Simulation summary

With DD-PBE0 on HSE06 geometries, we obtain for a vacancy–Sc defect pair (V_N–Sc_Al) in 2H-aluminum nitride (charge 0, spin 1/2, about Cs symmetry, nucleus: N with 4 Al at 1.88 to 1.90 Å, 4.23 Å from the atom with the most spin, mean of 2 alike) an isotropic ¹⁴N hfcc of 3.33 MHz, a nitrogen-14 anisotropic hyperfine parameter (A∥ − a)/2 of 0.51 MHz, a ¹⁴N nuclear quadrupole coupling constant of 0.26 MHz and a Voronoi atomic spin population ρ of 0.010 electrons.